DFT results

formula & space group & system & theory & remark & result \\
\hline
Nb3MoRu5Co3 & Pmm2 & +1% uniaxial strain along [001] & PBE & - & longest center-to-vertex distance in the Nb coordination polyhedron 2.938 angstrom; mean lateral strain ε$_{lat}$ -0.357 % \\
rhombohedral K$_{3}$NaCuCl$_{6}$ & R-3m, no. 166 & - & PBEsol & - & net spin moment 0.09 μ_B/atom \\
orthorhombic Ge$_{2}$Si & Imma, no. 74 & shear strain of +2.25% between the [001] and [100] directions & PBEsol & doubtful: the gap is so narrow that the bands may be inverted & reciprocal of the direction-averaged inverse hole effective mass 0.114 m₀ \\
trigonal ordered WSe$_{0.75}$Te$_{1.25}$ & P3m1, no. 156 & -0.8% (0001) biaxial strain & rev-vdW-DF2 & - & calculated bandgap 0.67 eV \\